First-principles data

We ran rVV10 on the (001) surface of Pt2Ni in I4/mmm (22.0 Å thick layer) (remark: doubtful) and found that its magnetocrystalline anisotropy energy (MAE, easy axis positive) is -0.246 meV/atom and its magnetocrystalline anisotropy constant times film thickness, K·t (positive for an easy axis) is -6.079 mJ/m².